Computed values

Q: What does DFT-LDA give for the (11-20) surface of ScGaN2 (space group R-3m) (9.3 Å film) (remark: doubtful: it includes the strain energy of another functional's geometry)?
A: The surface energy σ is 2.4 J m⁻².

Q: What does DFT (PBE) give for the (100) surface of marcasite-type RuAs2 (space group Pnnm) (11.0 Å film)?
A: The surface energy σ is 1.9 J m⁻².